When a sheet of SnMoSe3Te (space group Pm) (2 layers) is calculated with MVS (remark: doubtful), the work function is 5.85 eV.
When the (110) Sr4AuGa surface (space group P4/mmm) (8.2 Å thick) is calculated with PBEsol, the work function is 2.79 eV.
We ran PBEsol on a (111) film of Mg3Ga (about 12 Å thick, with Sn for the outermost Ga) and found that its work function is 3.74 eV.
We ran v2-sregTM on the (101) MoCr8 surface (space group I4/mmm) (8.1 Å thick) and found that its work function is 4.18 eV.
We ran r2SCAN on the (10-10) La6AlTe2 surface (space group P-62m) (7.5 Å thick) and found that its work function is 2.90 eV.
When the (110) Zr4Zn3Al surface (space group P4/mmm) (10.8 Å thick) is calculated with r2SCAN, the work function is 3.89 eV.
When the (11-20) HfZrSbAs surface (space group P-3m1) (3.9 Å thick) is calculated with HSE06, the work function is 4.57 eV.
We ran PBEsol on the (001) rock-salt ThN surface (space group Fm-3m) (15.4 Å thick) and found that its work function is 1.95 eV. When ThN (Fm-3m) is measured, the work function is 3.1 eV.